- Co2MnSi(110)/GdGaO3(001) junction: r2SCAN+rVV10 minimum interfacial distance 1.88 Å, potential step due to the interface dipole 0.858 eV
- W(110) deposited on Y2O3(110) (bixbyite structure): r2SCAN+rVV10 (remark: this method failed a lab check: a work of adhesion's change between two substrates) separation work 1.56 J/m2, metal–substrate work of adhesion W_a (not exceeding 2σ_metal) 1.56 J/m2, contact angle θ 127 degrees